r²SCAN run on Cs2PtC2 (P-3m1, trigonal) finished: largest phonon frequency in the Brillouin zone = 1844 1/cm, phonon band center = 298 1/cm, θ_D (from mean phonon frequency) = 572 K, largest gap in the phonon spectrum = 1157 1/cm, zero-point energy = 55.4 meV atom⁻¹, specific heat at constant volume at 298 K = 0.214 J/g·K
HSE run on rock salt dysprosium phosphide, electron transport finished: thermopower at room temperature for a doping level of 1e+18 cm⁻³ = -6 μV K⁻¹, thermopower at room temperature for a doping level of 1e+19 cm⁻³ = -6 μV K⁻¹, thermopower at room temperature for a doping level of 1e+20 cm⁻³ = -7 μV K⁻¹, thermopower at room temperature for a doping level of 1e+21 cm⁻³ = -16 μV K⁻¹
r²SCAN+SOC run on ordered Mg0.5Cd0.5SnP2 (I-4, tetragonal) finished: undoped Seebeck coefficient at 900 K in the density-of-states scattering model = -743 μV K⁻¹
r²SCAN run on Zn4B6O12S (I-43m, cubic) finished: mean coefficient of linear thermal expansion at 100 K = 0.6 ppm/K, mean coefficient of linear thermal expansion at 200 K = 1.9 ppm/K, mean coefficient of linear thermal expansion at room temperature = 3.2 ppm/K, mean coefficient of linear thermal expansion at 400 K = 4.2 ppm/K, mean coefficient of linear thermal expansion at 500 K = 4.9 ppm/K, mean coefficient of linear thermal expansion at 700 K = 5.6 ppm/K